Computed values

initially bare Si0.5Ge0.5(100), with buckled dimers (p(2×2)), after adsorbing 4.9 HCl per nm², reaction HCl(g) → HCl(surface, split or whole), 1.23 nm² cell by r2SCAN+rVV10 (remark: this method missed its lab check on metals; a rebuilt layer, which a real surface needn't reach; one random arrangement of the alloy) -> mean energy change of the reaction on going from zero to this coverage -2.04 eV, average reaction energy from 3.3 per nm² to this coverage -1.00 eV
cleavage of the Ge–Sn bond by HF in water for the GeH2(OH)-SnH3 cluster model of GeSn, microsolvated by 3 extra waters, 1 mol/L etchant, associative route, not the most favorable path found by ωB97M-V/SMD//B3LYP-D4 (remark: this method missed its lab check; rough, as a constrained structure stands in for a saddle) -> maximum Gibbs energy rise from the reactants or any minimum to a later transition state at 25 °C 117.1 kJ mol⁻¹
cubic diamond (carbon) by r2SCAN -> top of the phonon bands (216-site supercell) 1349 cm-1
SiHCl3* → SiHCl2* + Cl* on Mo(110) by harmonic transition-state theory on r2SCAN+rVV10//rev-vdW-DF2 (remark: the same calculation in rev-vdW-DF2 missed its lab check on barriers; the path may rise further; it probably has a faster way to split; only an estimate, as no saddle converged; further bonds break past the saddle) -> log10 of the forward rate coefficient in s⁻¹ at 200 °C 10.4, log10 of the forward rate coefficient in s⁻¹ at 300 °C 10.8, log10 of the forward rate coefficient in s⁻¹ at 400 °C 11.0, log10 of the reverse rate constant in s⁻¹ at 300 °C, per site at unit coverages -15.3, log10 of the reactive sticking coefficient at 300 °C -0.1
HfSiO4 [I41/amd], vacancy of Hf, charge +1, spin 1/2, about C1 symmetry, nucleus: Si with 4 O at 1.62 to 1.63 Å, 3.43 Å from the atom with the most spin by r2SCAN on HSE06 geometries (remark: the state is in doubt) -> site spin magnetisation (Voronoi-cell integration) 0.000 electrons
amorphous phase of InGaZnO4 (3 K/ps quench), In atom (bonded to 5 O; to 4 O without the defect; 3.46 Å from the defect) at an O vacancy holding one H (charge -1; as H on metal; the missing O was bonded to 3 Ga; nearest metals Ga at 1.9 Å, Ga at 2.4 Å, Ga at 2.5 Å, Ga at 2.7 Å and Zn at 3.4 Å) by r2SCAN (remark: such values missed their lab check, which had only other elements; a learned potential made the glass; it may ionize in a larger cell; metals trap two of the electrons, and in HSE06 such forms are almost never as stable as charge +1) -> quadrupole coupling constant C_Q of ¹¹⁵In 149 MHz, η (EFG) 0.36
an O vacancy with added N near the interface of amorphous Al2O3 on amorphous In3GaZn2O8, 6.7 Å into the amorphous In3GaZn2O8 from interface 2 by HSE06 (remark: one site in one model) -> total spin moment in charge state +2 1 Bohr magnetons, nearest-neighbor distance of the N atom, to O, charge state +2 1.335 Å, partial charge of the nitrogen atom from intrinsic atomic orbitals, charge state +2 -0.29 e, Hirshfeld spin on the main spin-bearing atom, N, q = +2 0.64 Bohr magnetons
YAl3N4 [No. 8], Sn_Y defect, ordered phase of the alloy by HSE06 -> nearest-neighbour Sn–N distance, charge state +1 2.00 Å, Sn displacement from the ideal lattice site, charge state +1 0.04 Å
Pca2₁ Hf0.5Zr0.5O2 with 6.25% Ti on the cation sites, (111) epitaxial film, +1% biaxial strain, alloy modeled by one Hf15Zr15Ti2O64 SQS by PBEsol (remark: not checked against measurements) -> calculated bandgap energy (counting any defect levels) 3.00 eV
B2* dissociation into 2 B* on the Al/Rh-terminated RhAl(110) surface by harmonic transition-state theory on r2SCAN+rVV10//rev-vdW-DF2 (remark: the same calculation in rev-vdW-DF2 missed its lab check on barriers; the barrier may be too low, as DFT didn't follow the whole path) -> log10 of the forward rate coefficient in s⁻¹ at 200 °C 4.8, log10 of the forward rate coefficient in s⁻¹ at 300 °C 6.2, log10 of the forward rate coefficient in s⁻¹ at 400 °C 7.2, log10 of the reverse rate constant in s⁻¹ at 300 °C, per site at unit coverages 0.7
layer of adsorbed SiCl on silicon-terminated Mo3Si (110), simulation cell of 1.35 nm² in the surface plane by rev-vdW-DF2 -> work function at an adsorbate density of 9.6 nm⁻² 5.38 eV, mean atoms-in-molecules (Bader) net charge per adsorbate at 9.6 per square nanometre -0.07 e, work function at an adsorbate density of 11.8 nm⁻² 5.62 eV, mean atoms-in-molecules (Bader) net charge per adsorbate at 11.8 per square nanometre -0.08 e
bare Si(100), with buckled dimers (p(2×2)), C atom (bonded to H, 2 C and Pt) of intact adsorbed Pt(MeCp)Me3, coverage 0.85 per nm² by r2SCAN ΔSCF on r2SCAN+rVV10 geometries (remark: not checked against measurements; partly dissociated, with a bond stretched by over 18%; at best metastable, as a reacted form is lower) -> initial-state part of the C 1s shift (relative to C bonded to H, 2 C and Pt in gaseous Pt(MeCp)Me3, 1.41, 1.43 and 2.33 Å from its heavy neighbours) 0.86 eV
Heusler LiNi2Sn, relaxed using the r2SCAN functional by LAK + Boltzmann transport with a constant relaxation time (remark: the same calculation in r2SCAN missed its lab check on Hall coefficients for a constant mean free path; the lattice has imaginary phonons at 295 K in one or more functionals) -> low-field ordinary Hall constant at 295 K (positive if hole-like) 0.494 ×10⁻¹⁰ m³/C
CHCCHO adsorbed on the Co(0001) surface by rev-vdW-DF2 -> change in zero-point vibrational energy (ZPVE) upon adsorption 0.03 eV, sum of net atomic Bader charges over the adsorbate -1.14 e, change in work function due to adsorption of one adsorbate per 0.85 nm² -0.50 eV, highest harmonic vibrational frequency of the adsorbate 3030 cm-1
baddeleyite-type hafnium oxide, Te_O defect, on O bonded to 4 Hf at 2.20 Å on average, magnetization 1 μB per cell at charge +3 and 0 μB per cell at charge +2, not the lowest-energy form at charge +2 by HISS (remark: it has rearranged away from the named sites; one charge is never the lowest (negative U); such values missed their lab check) -> relaxation energy in charge state +3, from the equilibrium geometry of charge state +2 1.27 eV, S_HR in charge state +3, from the geometry of charge state +2 39, energy of the effective phonon mode at charge +3, 1D configuration coordinate for the +3/+2 transition 28 meV, relaxation energy in charge state +2, from the equilibrium geometry of charge state +3 1.46 eV, S_HR in charge state +2, from the geometry of charge state +3 46, energy of the effective phonon mode at charge +2, 1D configuration coordinate for the +3/+2 transition 27 meV
RuO2F3(H2O)⁻ (aq), distorted octahedral, triplet by B3LYP-D4/C-PCM with no outer waters -> min. bond length (Ru-F) 1.953 Å, longest Ru–F bond distance 1.958 Å, shortest bond length from Ru to oxo 1.701 Å, longest bond length from Ru to oxo 1.712 Å, ruthenium–water bond length 2.304 Å
hydrogen transfer from adsorbed CH2C to the N-terminated ε-TaN(10-11) surface to form adsorbed CHC by rev-vdW-DF2 (remark: not checked against measurements) -> ΔE_r (each adsorbed species calculated separately) -0.48 eV
nickel monoaluminide (NiAl) [No. 221], step running parallel to [011] on Al-terminated (100) terraces, unreconstructed, one layer high, from the vicinal (6 -1 1) surface with terraces 12.2 Å wide, third lowest-energy edge termination in PBEsol at midway chemical potentials, whose least coordinated atom is Al with 4 neighbours, with 1 more Al atom per period than the crystal and its terraces would have by LDA on rescaled PBEsol geometries (remark: the same calculation in r2SCAN+rVV10 missed its lab check) -> ledge energy per edge period with μ at the mean of its pure-element bounds 1277 meV, step energy per unit length at chemical potentials midway between the pure-element limits 318.3 meV/Å, nickel-rich step-edge formation energy per repeat (μ_Ni at its pure-element value) 1987 meV, aluminum-rich step-edge formation energy per repeat (μ_Al at its pure-element value) 568 meV
ScAl [Pm-3m], F trapped at a vacancy of Sc, F next to 2 Al and 3 Sc, including the vacancy's formation, F taken from F2 gas, removed Sc referred to the pure element by r2SCAN (remark: not checked against measurements) -> solution energy without ZPE correction -2.21 eV, heat of solution with zero-point correction -2.20 eV
Pca2₁ ZrO2 with 6.25% Ga on cation sites and 3.12% F on anion sites, zero stress, one Zr30Ga2O62F2 SQS supercell, coherent switching, oxygen moving across the cation planes, Pbcm pathway by HSE06 on r2SCAN+rVV10 geometries (remark: not checked against measurements) -> ferroelectric switching energy barrier 151.4 meV per formula unit
interstitial hydrogen in amorphous indium zinc oxide (In:Zn = 5:1), 174-atom supercell, sample 3 by DD-PBE0 (remark: a learned potential made the glass; the activation energy is too high, to judge by measurements; corrected for the glass's own relaxation) -> long-range diffusion barrier relative to the most stable site, q = +1 1.18 eV
reaction Al(N(CH3)2)(CH3)2* → Al(N(CH3)2)(CH3)* + CH3* on Al/Sc-terminated Al3Sc(111) by optB88-vdW//rev-vdW-DF2 (remark: the same calculation in rev-vdW-DF2 missed its lab check) -> transition-state energy relative to the adsorbed reactant 0.57 eV, transition-state energy relative to the gas-phase reactant -1.14 eV
hexafluoroacetylacetone (enol) adsorbed on bare Ir(111), molecular adsorbate, areal density 0.98 nm⁻² by r2SCAN+rVV10 -> adsorbate charge state from Bader charge analysis (net charge, electron gain negative) -0.75 e, Φ(with adsorbate) − Φ(without adsorbate) 0.03 eV
amorphous multicomponent oxide with In, Ga and Zn cations in a mole ratio of 1:1:2, O atom (neighbours Ga at 1.87 Å (which has 4 O), Zn at 1.93 Å (4 O), In at 2.06 Å (3 O); 3.46 Å from the defect) at an O vacancy (charge +1; the missing O was bonded to 1 In, 1 Ga and 2 Zn; nearest metals In at 1.8 Å, Zn at 2.4 Å, Zn at 2.4 Å, Ga at 2.7 Å and Zn at 3.4 Å) by HSE06 on r2SCAN geometries (remark: not checked against measurements; a learned potential made the glass; this form is never the stable one in HSE06) -> one-third of the trace of the ¹⁷O hyperfine tensor -34.8 MHz, ¹⁷O hyperfine tensor eigenvalue closest to zero -22.2 MHz, ¹⁷O hyperfine coupling A_yy (intermediate-magnitude principal value) -22.5 MHz, largest-magnitude ¹⁷O A-tensor principal component -59.6 MHz